First-principles data

| compound | symmetry | theory | maximum longitudinal piezoelectric stress coefficient [C/m²] | largest longitudinal piezoelectric modulus d [pC/N] | largest shear piezoelectric modulus d [pC/N] | unsigned hydrostatic piezo coefficient d<sub>h</sub> [pC/N] | highest longitudinal piezoelectric coefficient g [mV m/N] | maximum piezoelectric coupling k² for the thickness mode [%] |
|---|---|---|---|---|---|---|---|---|
| trigonal BaSnTeO<sub>6</sub> | #149 | r2SCAN meta-GGA | 0.18 | 1.9 | 3.9 | 0.0 | 20.9 | 0.2 |
| GaAlSb2 | R3m | r2SCAN+rVV10 and r2SCAN | 0.18 | 2.1 | 3.8 | 0.0 | 17.3 | 0.2 |
| MgZnO2 | P3m1 | r2SCAN meta-GGA | 2.16 | 37.2 | 70.8 | 5.8 | 187 | 21.8 |
| monoclinic InAl<sub>2</sub>As<sub>3</sub> | #9 | r2SCAN+rVV10 and r2SCAN | 0.04 | 0.4 | 0.6 | 0.0 | 3.7 | 0.0 |
| rhombohedral Mn<sub>2</sub>TiSnO<sub>6</sub> | #146 | r2SCAN+U and HSE06 | 1.55 | 7.2 | 9.2 | 5.0 | 29.6 | 3.9 |
| monoclinic Nb<sub>2</sub>Si<sub>2</sub>O<sub>8</sub>(SO<sub>4</sub>) | #9 | r2SCAN meta-GGA | 0.30 | 2.3 | 5.4 | 0.9 | 26.4 | 0.6 |
| hexagonal CaFeOS | #186 | r2SCAN and HSE06 | 0.57 | 10.8 | 18.2 | 0.0 | 102 | 2.6 |
| cubic sodium thioarsenite (Na<sub>3</sub>AsS<sub>3</sub>) | #198 | r2SCAN meta-GGA | 0.11 | 3.6 | 6.2 | 0.0 | 40.5 | 0.3 |
| monoclinic Se<sub>2</sub>S | #5 | r2SCAN+rVV10 and r2SCAN | 0.55 | 67.7 | 145 | 15.5 | 576 | 18.8 |
| monoclinic LaTiNbO<sub>6</sub> | #5 | r2SCAN meta-GGA | 0.14 | 1.6 | 4.6 | 0.2 | 7.4 | 0.1 |
| Ba5Ir2O9 | P321 | r2SCAN meta-GGA | 0.04 | 0.6 | 1.2 | 0.0 | 3.9 | 0.0 |
| tetragonal FeInTeO<sub>6</sub> | #102 | r2SCAN+U and HSE06 | 0.12 | 0.7 | 1.9 | 0.0 | 5.8 | 0.0 |
| orthorhombic Cu<sub>4</sub>ZnFeGe<sub>2</sub>S<sub>8</sub> | #38 | r2SCAN and HSE06 | 0.04 | 0.4 | 0.9 | 0.0 | 4.7 | 0.0 |
| rhombohedral Mg<sub>4</sub>Se<sub>3</sub>S | #160 | r2SCAN+rVV10 and r2SCAN | 0.31 | 5.6 | 9.8 | 0.1 | 92.9 | 1.8 |
| RbGe3TaO9 | P-6c2 | r2SCAN meta-GGA | 0.02 | 0.2 | 0.4 | 0.0 | 3.0 | 0.0 |
| rhombohedral Mg<sub>2</sub>ZnMoO<sub>6</sub> | #146 | r2SCAN meta-GGA | 2.81 | 21.7 | 26.3 | 28.6 | 98.9 | 29.5 |